First-principles data

Formula & Space group & System & Theory & Remark & Result \\
\hline
gas-phase ligand-exchange reaction WH2Br3 + SiH4 → WH3Br2 + SiH3Br & - & - & r2SCAN-D4//ωB97X-D3(BJ) & not checked against measurements; strong spin-orbit coupling is left out & enthalpic barrier at 298 K from infinitely separated reactants along the doublet reaction path 60.7 kJ mol⁻¹ \\
KTaO3 & Pm-3m & cubic perovskite structure, in shear on (001) along [110], other stresses relaxed & r2SCAN meta-GGA & past the first instability in r2SCAN & shear component of the Cauchy stress at an imposed shear strain of 49% 37.2 GPa \\
α-quartz SiO2 & - & Hf(Si)-N(O), charge +2, spin 1/2, about C1 symmetry, nucleus: O with 2 Si at 1.58 to 1.61 Å, 3.46 Å from the atom with the most spin & PBEsol on HSE06 geometries & - & Fermi contact hyperfine coupling a_iso of ¹⁷O -1.27 MHz; anisotropic ¹⁷O hyperfine coupling constant b (A∥ = a + 2b) -3.81 MHz; nuclear quadrupole coupling constant of ¹⁷O -4.86 MHz; spin density integrated over the atom's Voronoi cell 0.021 electrons \\
non-crystalline In-Ga oxide of metal composition In:Ga = 2:1 & - & In atom (with a share of the trapped electrons; neighbours O at 2.16, 2.21, 2.39 and 2.52 Å; nearest metal In at 3.09 Å; 2.83 Å from the defect) at interstitial H (charge -1; as a hydroxyl; nearest metals In at 2.5 Å, Ga at 2.7 Å, In at 2.8 Å, In at 2.8 Å and Ga at 2.9 Å) & r2SCAN meta-GGA & such values missed their lab check, which had only other elements; a learned potential made the glass; it may ionize in a larger cell; metals trap two of the electrons, and in HSE06 such forms are almost never as stable as charge +1; includes a lasting rearrangement of the glass & ¹¹⁵In nuclear quadrupole coupling constant (C_Q) -312 MHz; quadrupole asymmetry parameter η 0.44 \\
iPrOH adsorbed on Si(100)-(2×1), with one F on each dimer atom & - & coverage 0.85 × 10¹⁴ cm⁻², molecular state & ωB97M-V//r2SCAN+rVV10 & not checked against measurements & adsorption energy E_ads (negative = exothermic) -0.70 eV \\
GaAl3P4 & P-43m & interstitial Mo, an ordered alloy, with the pure elements as reservoirs & r2SCAN with HSE06 band edges & a lower state may be missing; not checked against measurements & formation energy ΔE_f with the Fermi level at the center of the bandgap 2.99 eV; stable charge state q at midgap E_F 1 e \\
Ni2Si & #62 & V_Si–Ar complex & r2SCAN meta-GGA & not checked against measurements; the whole cell distorts with the interstitial, so it may depend much on the cell's size; the small cell strains the interstitial, raising its energy & log10 of the vacancy concentration per host atom required to trap 50% of the Ar at 100 °C -66.8; log10 of the vacancy concentration per host atom required to trap 50% of the Ar at 400 °C -37.0; log10 of the vacancy concentration per host atom required to trap 50% of the Ar at 800 °C -23.3 \\
zinc-blende GaP & F-43m & Mg on Ga's site next to a vacancy of P, charge +1, spin 1/2, about C3v symmetry, nucleus: Ga with 4 P at 2.36 to 2.39 Å, 3.66 Å from the atom with the most spin, mean of 6 alike & HSE06 hybrid DFT & this charge is never the stable one & spin density integrated over the atom's Voronoi cell 0.007 electrons; atomic s spin population ρ_s (PAW sphere) 0.002 electrons; N_p↑ − N_p↓ in the atom's PAW sphere 0.004 electrons; d-projected spin magnetization within the atom's PAW sphere 0.001 electrons \\
non-crystalline In–Ga–Zn oxide with [In]:[Ga]:[Zn] = 1:2:1 & - & O atom (neighbours Ga at 1.80 Å (which has 4 O), Zn at 1.91 Å (4 O), Ga at 1.97 Å (4 O); 2.47 Å from the defect) at interstitial H (charge -1; as H on metal; nearest metals Ga at 1.6 Å, Zn at 2.1 Å, In at 2.8 Å, Zn at 3.0 Å and Zn at 3.2 Å) & r2SCAN meta-GGA & not checked against measurements; a learned potential made the glass; usually not the lowest form at this charge; without the cell's charged background, about 0.2 eV higher per unit of positive charge; with the core hole its sign may differ & initial-state O 1s core-level binding energy shift relative to the O average in the defect-free film -0.24 eV; initial-state oxygen 1s core-electron binding energy minus that of the same atom without the defect -0.65 eV \\
monoclinic ZrO2 & - & Ge(Zr)-Nb(Zr), charge 0, spin 1/2, about C1 symmetry, nucleus: Zr with 7 O at 2.05 to 2.28 Å, 3.65 Å from the atom with the most spin & HSE06 hybrid DFT & not checked against measurements; this charge is never the stable one & e²qQ/h (⁹¹Zr) -20.1 MHz; η 0.82 \\
gaseous PH(NEtMe)2 & - & name: bis(ethylmethylamino)phosphine & ωB97M-V without VV10//ωB97X-D3(BJ) & not checked against measurements & isotropic static electronic polarizability 17.8 Å³ \\
Ga7AlAs8 & #216 & point defect Zn(Al), ordered alloy, elemental reference states for all atomic chemical potentials & rev-vdW-DF2 with HSE06 band edges & not checked against measurements & formation energy ΔE_f with the Fermi level at the center of the bandgap 0.62 eV; stable charge state q at midgap E_F -1 e \\